Computed values

Calculations on copper(II) chloride (space group Fm-3m, #225) with LDA yield an electronic density of states near the Fermi level (within about 0.2 eV) of 1.488 states/eV per atom and an average vF of 1.831 10⁵ m/s.